Crystal  Symmetry  Case  Method  Remark  Result
V2IrC  R3m  (11-20) surface, 8.5 Å film  DFT-PBEsol  -  surface energy per unit area 3.48 J/m²
CaY2Pd  No. 123  -  MACE-MPA-0 (machine-learned potential)  -  bulk modulus K 37 GPa
In2AlN3  No. 164  (11-20) surface, 9.4 Å thick layer  HISS  -  electron affinity χ 4.48 eV
pyroxene-type BiGaO3  -  As incorporated on the Ga sublattice, with 25% arsenic  SCAN+rVV10  -  calculated maximum bandgap in the neighbourhood of the Fermi energy 2.821 eV; calculated gap between the highest occupied and lowest unoccupied levels 2.821 eV
Ti4Pd4Zn  No. 139  neutral Ti vacancy defect, cell size N_atoms = 27  DFT-HSE06  -  mean density of states in a window of roughly ±0.4 eV centred on EF 0.612 states/eV per atom
V3Ru4Zn  R-3m  (11-20) surface, 6.3 Å film  DFT-r2SCAN  -  surface energy per unit area 2.68 J/m²
kaliochalcite (KH3Cu2S2O10)  -  -  DFT-HSE06  doubtful  calculated maximum bandgap in the neighbourhood of the Fermi energy 3.811 eV
Ga2Sc3InN6  No. 1  -  DFT-HSE06  -  mixing enthalpy with respect to Imm2 GaIn2N3 and Imm2 GaSc2N3 -4.195 meV/atom
Ta5Al3  No. 69  Hf incorporated on the Ta sublattice (14-fold site), 1/20 substitution  MS0  doubtful: it includes the strain energy of another functional's geometry  substitutional energy 0.16 eV
LaNi2Pt2Ga6  No. 38  -  DFT-PBEsol  -  volume 15.9 Å³/atom
sillimanite (Al2SiO5)  Pnma  Fe substituting for Al (6-fold site), 1 in 8  WC  doubtful: it includes the strain energy of another functional's geometry  substitutional energy 5.02 eV
LaCoGeN  P4/nmm  (100) surface, 5.7 Å film  DFT-HSE06  -  workfunction 2.77 eV